Simulation summary

formula & symmetry & theory & theoretical lowest direct bandgap [eV] \\
\hline
Zn$_{3}$MgTeSe$_{3}$ & Cm & HSE06 hybrid DFT & 2.036 \\